DFT results

At the MACE-MPA-0 (machine-learned potential) level, CaLa2TiP4 [P2/m] shows a formation enthalpy of -1.23 eV per atom.
According to r2SCAN meta-GGA, PdPt3Ga8 [Pm-3m] has a formation enthalpy of -0.59 eV per atom.
At the r2SCAN meta-GGA level, Co3Pt2PdNi2 [Pmmm] shows a distance from Pt to its farthest first-shell neighbor of 2.695 Å.
At the r²SCAN-L level, Y2OsPt3Si4 [P-4m2] ((001) plane strained biaxially by +2.4%) shows a DOS within ~0.2 eV of E_F of 0.304 states/eV per atom.